Computed values

CH3C(O)OOH + Si(GeH3)3(SiH2OH) → CH3COOH + Si(GeH3)3(OSiH2OH) (in water) (undissociated molecules at 1 mol/L in pure water, no explicit solvent) was studied in LC-ωPBE-D3(BJ)/SMD//B3LYP-D4 (remark: checked against only a few measurements), where its Gibbs energy of reaction at 25 °C equals -496.0 kJ/mol.
the aqueous reaction H3PO4 + [In(OH)3(NH2)]⁻ → NH3 + [P(O)(OH)2(OIn(OH)3)]⁻ (undissociated molecules at 1 mol/L in pure water, no explicit solvent) was studied in r²SCAN-D4/SMD//B3LYP-D4 (remark: checked against only a few measurements), where its Gibbs energy of reaction at 25 °C equals -118.5 kJ/mol.
Within PBE0-D3(BJ)/SMD//B3LYP-D4, the conversion of Si(NH2)3(N(CH3)(SiH3)) and HF into SiH3(NHCH3) and SiF(NH2)3 in water (undissociated molecules at 1 mol/L in pure water, no explicit solvent) (remark: checked against only a few measurements; the continuum hydrates HF too weakly) is found to have a Gibbs energy of reaction at 25 °C of -90.9 kJ/mol.
the aqueous reaction Si(CH3)3(OSi(OH)3) + H3PO4 → Si(CH3)3(OP(O)(OH)2) + Si(OH)4 (undissociated molecules at 1 mol/L in pure water, no explicit solvent) was studied in DLPNO-CCSD(T)/CBS//B3LYP-D4 plus ωB97M-V/SMD solvation (remark: checked against only a few measurements), where its Gibbs energy of reaction at 25 °C equals -4.0 kJ/mol.